First-principles data

At the PET-OMat-S (machine-learned potential) level, Mg3Rh2CuIn3 intermetallic (space group P-62m) shows an E_form of -0.3 eV atom⁻¹. At the GGA-PBEsol level, MgHg2S3 (magnesium mercury sulfide) (space group Cc) (uniaxial strain ∥ [010]: +3.6%, transverse dimensions constant) (remark: without LO-TO splitting) shows an ω_max(Γ) of 319 cm⁻¹.